DFT results

| Compound | Space group | System | Method | Theoretical band-gap energy [eV] |
|---|---|---|---|---|
| CO₂ | P4₂/mnm | at a pressure of 6 GPa | DSH | 11.37 |